{"compound": "tetragonal CuAl2", "space_group": "I4/mcm, no. 140", "system": "suspended (100)-oriented film, 1.7 nm in thickness,, 17 atomic layers, both faces Al-terminated and cut 1.09 Å above the next Al layer", "method": "PBEsol on rescaled r2SCAN geometries", "remark": "this method missed its lab check on elements' work functions", "work function Φ [eV]": 4.43}
{"compound": "cubic Al3Sc", "space_group": "Pm-3m, no. 221", "system": "suspended (100)-oriented film, 1.84 nm in thickness,, 9 atomic layers, both faces Al-terminated", "method": "RPBE on rescaled r2SCAN geometries", "remark": "this method missed its lab check on elements' work functions", "work function Φ [eV]": 4.28}
{"compound": "cubic Rh", "space_group": "Fm-3m, no. 225", "system": "suspended (111)-oriented film, 0.66 nm in thickness,, 3 atomic layers", "method": "RPBE on rescaled r2SCAN geometries", "remark": "this method missed its lab check on elements' work functions", "work function Φ [eV]": 4.86}
{"compound": "layer of NO adsorbed on the scandium/silicon-terminated (010) facet of ScSi (indexed with c < a < b)", "system": "1.16 nm² cell", "method": "rev-vdW-DF2", "remark": "at best metastable in rev-vdW-DF2", "work function at an adsorbate density of 0.9 nm⁻² [eV]": 3.21, "Δq_Bader per adsorbate (mean, negative for electron gain) at 0.9 nm⁻² [e]": -2.16}